Computed values

interstitial H in amorphous Ga2O3, charge +1, as a hydroxyl whose O is bonded to Ga at 1.88 Å, Ga at 1.94 Å, with the next O 1.94 Å from H by r2SCAN (remark: a learned potential made the glass; this method's wavenumbers just missed their lab check) -> calculated harmonic O-H stretch frequency 3538 cm^-1, O–H distance 0.976 Å, net Bader charge of H 0.62 e
solid GeBr4, molecular crystal, space group Pa-3, 8 formula units per primitive cell by r²SCAN+rVV10//rev-vdW-DF2 (remark: the same calculation in rev-vdW-DF2 missed its lab check on differences between like compounds) -> E_sub (no ZPE or thermal corrections) 62.8 kJ mol⁻¹, sublimation enthalpy ΔH_sub at 298 K 57.9 kJ mol⁻¹
In(NH3)(OH)(H2O)4²⁺ (aq), singlet state, octahedral geometry by ωB97M-V/SMD//B3LYP-D4 with 12 explicit outer waters -> Σq_IAO(outer H2O) 0.49 e
α-cristobalite SiO2(101) with 4.9 single silanols per nm², C atom (in C9H24N3Zr; bonded to 3 H and N; 3.9 Å above the adsorbate-free surface's top heavy atom; one of 2 alike) of the adsorbed product of the step O-H* + Zr(NEtMe)4 → O-Zr(NEtMe)3* + HNEtMe, coverage 0.61 per nm² by HSE06 ΔSCF on r²SCAN+rVV10 geometries (remark: its lab check passed, but had no case like this; the product may have lower forms) -> C 1s core-electron binding energy (CEBE) from the adsorbate-free substrate's vacuum level on a scale anchored to one measured line 290.67 eV
polar orthorhombic (Pca21) HfO2 with Al on 12.5% of the cation sites and compensating vacancies on 3.12% of the O sites, with the dopants filling adjacent cation planes in turn, normal to the polar phase's c axis, stress-free, Hf28Al4O62 cell by r²SCAN+rVV10 (remark: not checked against measurements) -> mean high-frequency relative permittivity 4.50
a 5-atom Sb cluster on monolayer h-BN, unreacted with the surface by rev-vdW-DF2 (remark: the same calculation in r2SCAN+rVV10 missed its lab check) -> energy of the heaped or upright form less the flat-lying form -1.98 eV
amorphous In-Zn mixed oxide with a molar In-to-Zn ratio of 1:1, Zn atom (bonded to 4 O at 1.99 to 2.04 Å), no defects, quench #2 by HSE06 on r²SCAN geometries (remark: such values missed their lab check; a learned potential made the glass) -> ⁶⁷Zn quadrupolar coupling constant C_Q 15.7 MHz
oxygen vacancy in amorphous In–Ga–O (In:Ga = 2:1), mean over sites, Fermi level at the conduction band minimum, against ½O2 by HSE06 (remark: a learned potential made the glass; not checked against measurements; some of its traps are shallow in r2SCAN, and may ionise in a larger cell) -> formation energy in charge state 0 3.50 eV
Br + Ag system (two neutral atoms in free space), lowest electronic state found, head-on collision, vs. center-of-mass energy by scalar-relativistic MP2 (remark: not checked against measurements) -> minimum interatomic separation R_min in a collision at 1000 eV 0.655 Å, minimum interatomic separation R_min in a collision at 3000 eV 0.4667 Å
a free-standing (110) film of 8 cation layers cut from monoclinic (P21/c) ZrO2, at +1.5% biaxial strain, bare by LDA on r²SCAN+rVV10 geometries (remark: not checked against measurements) -> surface energy γ (mean of both faces, relative to the equally strained crystal) 1.52 J m-2, energy with respect to strain-free monoclinic bulk (P21/c) 506.0 meV per cation, bulk energy difference ΔE (equally strained parent crystal minus unstrained monoclinic P21/c) 35.2 meV per cation, absolute vacuum-level difference between the two surfaces 0.00 eV
wurtzite GaN containing 16.7 at.% lanthanum relative to total cations, (0001) film, +1% biaxial strain, one Ga40La8N48 SQS by PBEsol (remark: not checked against measurements) -> open-circuit longitudinal sound velocity along the c axis 6.60 km/s
one added water molecule (whole or as two hydroxyls) in amorphous In-Ga-Zn oxide (In:Ga:Zn = 1:2:1), Fermi level at the conduction band minimum, against water vapour by HSE06 (remark: a learned potential made the glass; not checked against measurements, and a related check on crystals missed; without dispersion) -> standard deviation over sites beside voids of the formation energy (charge 0, as two hydroxyls) 0.27 eV, standard deviation over sites beside voids of the formation energy (charge 0, as a whole molecule) 0.20 eV
underdense amorphous InGaZnO4 of density 4.75 g/cm³, O atom (bonded to 1 In, 1 Ga and 2 Zn; 3.12 Å from the defect) at an O vacancy (charge 0; the missing O was bonded to 3 In and 1 Ga; nearest metals In at 1.6 Å, In at 2.2 Å, In at 2.5 Å, Ga at 2.6 Å and Zn at 3.4 Å) by LAK on r²SCAN geometries (remark: such values missed their lab check; a learned potential made the glass; the sign means little, as η is near 1) -> C_Q(¹⁷O) 2.50 MHz
oxygen vacancy (V_O) close to the interface between amorphous HfO2 and amorphous In2O3, 6.5 Å into the amorphous In2O3 from interface 2, total charge +1, reaction: H in the O vacancy → the vacancy + H on a nearby anion by HISS (remark: one path at one site in one model; not checked against measurements) -> ΔE‡ (forward) 1.81 eV, activation energy of the reverse reaction 2.38 eV, reaction energy, ΔE -0.57 eV
thermal ALD of Rh on Rh(111) from Rh(CH2CHCHCH2)Cp, then CH3CH(CH3)OH, doses: 10 Pa for 2 s then 100 Pa for 10 s, with 5 s purges by a mean-field microkinetic model on r²SCAN+rVV10//rev-vdW-DF2 (worse than guessing on published processes) (remark: this model missed its lab check; the precursor already loosens a ligand as it lands; the model has no sink for the precursor's carbon, so any that stays limits growth; the slab's lower magnetic state isn't used; no growth of Rh, with solid C favoured; that may be false, as this functional puts deposition too far uphill) -> net Rh GPC at 100 °C 0.00 atoms/nm², net Rh GPC at 200 °C 0.00 atoms/nm², net Rh GPC at 300 °C 0.00 atoms/nm²
bare W(110), bis(tert-butylimido)bis(dimethylamido)molybdenum adsorbed on a full inhibitor layer of pyridine (bound by pyridine → C5H4N* + ½ H2; 4.7 per nm²), less one molecule per cell,, 1.48 nm² cell by r²SCAN+rVV10 -> shortest distance from the molecule's Mo to an inhibitor's H 3.21 Å, height of the precursor Mo atom above the topmost heavy atom of the undisturbed layer 3.7 Å, total Bader charge of the adsorbed molecule 0.00 e